NbVO5 [Ama2] was studied in r2SCAN, where its largest V–ligand distance in the first coordination shell equals 1.704 Å.